Simulation summary

r2SCAN+rVV10 run on a-SiO₂ with F at an areal density of 4.1 × 10¹⁴ cm⁻², etch step (*O)SiF3 + ClF3(g) → *OClF2 + SiF4(g) (ClF3 breaking the last Si-O back bond; once the site has reacted with 2 HF), four-coordinate Si site, Si-F = 1.56/1.57/1.57 Å and Si-O = 1.60 Å in the initial state, 1.60 Å bond dissociates, 1.45 nm² periodic cell (remark: one edge is a state of the slab's back; one patch of a glass that a learned potential made; one site of one small amorphous model; the surface is metastable, as it has a lower form) finished: energy of the highest occupied state of the initial slab, referenced to vacuum = -8.70 eV, vacuum-aligned LUMO level of the starting slab = -2.14 eV, vacuum-aligned highest occupied level of the product slab, free of gaseous products = -7.90 eV
r2SCAN+rVV10 run on (0001) surface of α-Al₂O₃, hydroxylated with 15.3 bridging OH per nm², reaction O-H* + Ge(OEt)4 → O-Ge(OEt)3* + EtOH (first ligand exchange), in-plane supercell area of 1.37 nm² finished: energy of the slab's highest occupied state with respect to vacuum prior to reaction = -5.56 eV, E_LUMO − E_vac of the slab before reaction = -0.60 eV, vacuum-aligned highest occupied eigenvalue of the slab in the final state without any gas-phase product = -5.33 eV, post-reaction slab LUMO (vs. vacuum, any volatile product removed) = -0.56 eV
r2SCAN+rVV10 run on Si0.5Ge0.5(100)-(2×1), with one H on each dimer atom, etch step (*Ge)(*Si)(*SiH)Ge(OH) + H2O(g) → (*Ge)(*SiH)Ge(OH)2 + *SiH (H2O breaking the Ge-Si back bond), at the Ge that starts bonded to O at 1.81, Si at 2.40, Si at 2.48 and Ge at 2.45 Å, whose 2.40 Å bond breaks, 1.22 nm² cell (remark: its k-points omit Γ, so the gap may be too wide; one random arrangement of the alloy) finished: energy of the highest occupied state of the initial slab, referenced to vacuum = -5.05 eV, vacuum-aligned LUMO level of the starting slab = -3.40 eV